When Si$_{\mathrm{Ga}}$–Fe$_{\mathrm{Ga}}$ in GaN (gallium nitride) (charge +1, C1 symmetry, local vibrational mode: the 6th highest of 7, in a phonon gap) is calculated with DFT (r2SCAN), the share of the mode's kinetic energy (on the defect's Si) is 0.42, the share of the mode's kinetic energy (on an N 1.78 Å from the defect's Si, the higher in share of 2 such) is 0.13, the share of the mode's kinetic energy (on an N 1.77 Å from the defect's Si) is 0.06, the share of the mode's kinetic energy (on an N 1.78 Å from the defect's Si, the lower in share of 2 such) is 0.06, the share of the mode's kinetic energy (on an N 1.79 Å from the defect's Si) is 0.04 and the angle of the motion from the c axis (for the defect's Si) is 78 degrees.
We ran DFT (r2SCAN) on H$_{\mathrm{i}}$–H$_{\mathrm{i}}$ in cubic C (carbon) in Fd-3m (charge 0, C3v symmetry, local vibrational mode: the highest of 3, shared by the defect's H and H) and found that its share of the mode's kinetic energy (on the defect's H with the longer distance to its nearest C) is 0.73, its share of the mode's kinetic energy (on the defect's H with the shorter distance to its nearest C) is 0.22, its share of the mode's kinetic energy (on a C 1.02 Å from the defect's H) is 0.04 and its angle of the motion from a ⟨111⟩ direction (for the defect's H with the longer distance to its nearest C) is 0 degrees.
We ran DFT (r2SCAN) on O$_{\mathrm{i}}$–N$_{\mathrm{Si}}$ in Si (silicon) (charge 0, C1 symmetry, local vibrational mode: the 4th highest of 4) and found that its share of the mode's kinetic energy (on a Si 1.64 Å from the defect's O) is 0.41, its share of the mode's kinetic energy (on a Si 1.62 Å from the defect's O) is 0.39, its share of the mode's kinetic energy (on the defect's O) is 0.10, its share of the mode's kinetic energy (on the defect's N) is 0.05 and its share of the mode's kinetic energy (on a Si 1.81 Å from the defect's N) is 0.03.
We ran DFT (r2SCAN) on the point defect Mg$_{\mathrm{Si}}$ in beta-silicon nitride in P6$_3$/m (charge 0, Cs symmetry, local vibrational mode: the 3rd highest of 6, mostly of atoms other than the defect's Mg, in a phonon gap) and found that its share of the mode's kinetic energy (on an N 1.92 Å from the defect's Mg, the higher in share of 2 such) is 0.52, its share of the mode's kinetic energy (on a nearby Si, the higher in share of 2 such) is 0.09, its share of the mode's kinetic energy (on a nearby Si, the lower in share of 2 such) is 0.08, its share of the mode's kinetic energy (on the defect's Mg) is 0.07 and its share of the mode's kinetic energy (on an N 1.92 Å from the defect's Mg, the lower in share of 2 such) is 0.04.
We ran DFT (r2SCAN) on the point defect H$_{\mathrm{i}}$ in bromellite (beryllium oxide) (charge -1, C3v symmetry, local vibrational mode: the highest of 2, 2-fold degenerate) and found that its share of the mode's kinetic energy (on the defect's H) is 0.97.
We ran DFT (r2SCAN) on Si on Hf's site next to interstitial H in HfZrO4 in Pc (polar orthorhombic phase, Hf and Zr in alternate (001) planes, charge -1, C1 symmetry, local vibrational mode: the 4th highest of 6, a bend or wag of H across its bond to Si) and found that its share of the mode's kinetic energy (on the defect's H) is 0.43, its share of the mode's kinetic energy (on an O 1.64 Å from the defect's Si) is 0.29 and its share of the mode's kinetic energy (on the defect's Si) is 0.17.
When H$_{\mathrm{i}}$–Si$_{\mathrm{Hf}}$ in tetragonal HfSiO$_4$ (hafnium silicate) in I4$_1$/amd (charge -1, C1 symmetry, local vibrational mode: the 4th highest of 4, mainly a stretch of O-Si, in a phonon gap) is calculated with DFT (r2SCAN), the share of the mode's kinetic energy (on an O 1.72 Å from the defect's Si) is 0.41, the share of the mode's kinetic energy (on the defect's Si) is 0.21, the share of the mode's kinetic energy (on a nearby Si) is 0.04, the share of the mode's kinetic energy (on the defect's H) is 0.02, the share of the mode's kinetic energy (on an O 1.66 Å from the defect's Si) is 0.02 and the angle of the motion from the c axis (for the defect's Si) is 45 degrees.
When C$_{\mathrm{O}}$–C$_{\mathrm{O}}$ in baddeleyite (zirconia) (charge -2, at a 4-fold site of O and a 3-fold site of O, C1 symmetry, local vibrational mode: the only one, mainly a stretch of C-C) is calculated with DFT (r2SCAN), the share of the mode's kinetic energy (on the other of the defect's two C) is 0.54 and the share of the mode's kinetic energy (on one of the defect's two C) is 0.45.
We ran DFT (r2SCAN) on interstitial N next to interstitial O in 4H-SiC in P63mc (4H polytype, charge +1, Cs symmetry, local vibrational mode: the highest of 5 found about its light atoms) and found that its share of the mode's kinetic energy (on the defect's N) is 0.73, its share of the mode's kinetic energy (on a C 1.44 Å from the defect's N) is 0.17, its share of the mode's kinetic energy (on a Si 1.63 Å from the defect's N) is 0.06, its share of the mode's kinetic energy (on the defect's O) is 0.04 and its angle of the motion from the c axis (for the defect's N) is 8 degrees.
When N on O's site next to a vacancy of O in bixbyite In2O3 in Ia-3 (charge +1, C1 symmetry, local vibrational mode: the only one) is calculated with DFT (r2SCAN), the share of the mode's kinetic energy (on the defect's N) is 0.81 and the angle of the motion from a ⟨100⟩ direction (for the defect's N) is 24 degrees.
We ran DFT (r2SCAN) on S$_{\mathrm{O}}$–B$_{\mathrm{Si}}$ in α-quartz silica (charge +2, C1 symmetry, local vibrational mode: the 2nd highest of 2, mainly a stretch of O-B) (remark: may lie within the host's longitudinal optical band) and found that its share of the mode's kinetic energy (on an O 1.34 Å from the defect's B) is 0.29, its share of the mode's kinetic energy (on an O 1.33 Å from the defect's B) is 0.22, its share of the mode's kinetic energy (on the defect's B) is 0.15 and its share of the mode's kinetic energy (on a nearby O) is 0.06.
When Sn on Ga's site next to interstitial H in beta-Ga2O3 in C2/m (charge 0, at a 6-fold site of Ga, Cs symmetry, local vibrational mode: the 3rd highest of 3, a bend or wag of H across its bonds to Ga and Ga) is calculated with DFT (r2SCAN), the share of the mode's kinetic energy (on the defect's H) is 0.89.
We ran DFT (r2SCAN) on the point defect P$_{\mathrm{O}}$ in monoclinic InGaZnO$_4$ (IGZO) in P2/m (Ga and Zn ordered in rows, charge +1, C1 but nearly Cs symmetry, local vibrational mode: the only one, mainly a stretch of O-P) (remark: the structure may be metastable in r2SCAN; may lie within the host's longitudinal optical band) and found that its share of the mode's kinetic energy (on an O 1.70 Å from the defect's P) is 0.40, its share of the mode's kinetic energy (on the defect's P) is 0.17 and its share of the mode's kinetic energy (on a nearby O) is 0.12.
When O$_{\mathrm{i}}$–H$_{\mathrm{i}}$ in monoclinic hafnium oxide in P2$_1$/c (charge +1, at a 3-fold site of O, C1 symmetry, local vibrational mode: the 4th highest of 4, a bend or wag of H across its bond to O) is calculated with DFT (r2SCAN) (remark: may lie within the host's longitudinal optical band), the share of the mode's kinetic energy (on the defect's H) is 0.81 and the share of the mode's kinetic energy (on an O 0.97 Å from the defect's H) is 0.05.
We ran DFT (r2SCAN) on C$_{\mathrm{O}}$–C$_{\mathrm{Al}}$ in α-alumina (charge +3, C1 symmetry, local vibrational mode: the highest of 4, shared by the defect's C and C) (remark: the structure may be metastable in r2SCAN) and found that its share of the mode's kinetic energy (on the defect's C with the shorter distance to its nearest O) is 0.66, its share of the mode's kinetic energy (on the defect's C with the longer distance to its nearest O) is 0.27, its share of the mode's kinetic energy (on an O 1.38 Å from the defect's C) is 0.04 and its angle of the motion from the c axis (for the defect's C with the shorter distance to its nearest O) is 64 degrees.
We ran DFT (r2SCAN) on H$_{\mathrm{i}}$–V$_{\mathrm{N}}$ in AlN (aluminum nitride) (charge 0, Cs symmetry, local vibrational mode: the 2nd highest of 3, a bend or wag of H across its bonds to Al and Al) and found that its share of the mode's kinetic energy (on the defect's H) is 0.86 and its angle of the motion from the c axis (for the defect's H) is 79 degrees.
We ran DFT (r2SCAN) on Si$_{\mathrm{In}}$–P$_{\mathrm{In}}$ in InP (indium phosphide) (charge +1, Cs symmetry, local vibrational mode: the 10th highest of 10 found about its light atoms, in a phonon gap) (remark: the defect has a further local mode, which wasn't calculated; further local modes may be missing) and found that its share of the mode's kinetic energy (on the defect's P) is 0.24, its share of the mode's kinetic energy (on a P 2.29 Å from the defect's P, the higher in share of 2 such) is 0.15, its share of the mode's kinetic energy (on a nearby In) is 0.11, its share of the mode's kinetic energy (on a P 2.29 Å from the defect's P, the lower in share of 2 such) is 0.04, its share of the mode's kinetic energy (on a P 2.27 Å from the defect's P) is 0.03 and its angle of the motion from a ⟨111⟩ direction (for the defect's P) is 4 degrees.
We ran DFT (r2SCAN) on V$_{\mathrm{F}}$–O$_{\mathrm{F}}$ in cubic CaF$_2$ (calcium fluoride) in Fm-3m (charge 0, C2v symmetry, local vibrational mode: the 3rd highest of 3) (remark: may lie within the host's longitudinal optical band) and found that its share of the mode's kinetic energy (on the defect's O) is 0.34, its share of the mode's kinetic energy (on a Ca 2.21 Å from the defect's O, the higher in share of 2 such) is 0.04, its share of the mode's kinetic energy (on a Ca 2.21 Å from the defect's O, the lower in share of 2 such) is 0.04, its share of the mode's kinetic energy (on a Ca 2.28 Å from the defect's O) is 0.02 and its angle of the motion from a ⟨100⟩ direction (for the defect's O) is 20 degrees.
When H$_{\mathrm{i}}$–P$_{\mathrm{Ge}}$ in zinc blende SiGe (an ordered alloy, charge 0, C3v symmetry, local vibrational mode: the 4th highest of 4, 2-fold degenerate) is calculated with DFT (r2SCAN), the share of the mode's kinetic energy (on a Si 1.54 Å from the defect's H) is 0.32, the share of the mode's kinetic energy (on the defect's P) is 0.16, the share of the mode's kinetic energy (on a Si 2.32 Å from the defect's P, the highest in share of 3 such) is 0.10, the share of the mode's kinetic energy (on a Si 2.32 Å from the defect's P, the 2nd highest in share of 3 such) is 0.10, the share of the mode's kinetic energy (on a Si 2.32 Å from the defect's P, the 3rd highest in share of 3 such) is 0.09 and the share of the mode's kinetic energy (on a nearby Ge) is 0.03.
When H$_{\mathrm{i}}$–Na$_{\mathrm{Zn}}$ in zinc blende ZnS in F-43m (charge 0, C3v symmetry, local vibrational mode: the 2nd highest of 8, a bend or wag of H across its bond to S, 2-fold degenerate) is calculated with DFT (r2SCAN), the share of the mode's kinetic energy (on the defect's H) is 0.90 and the share of the mode's kinetic energy (on an S 1.35 Å from the defect's H) is 0.07.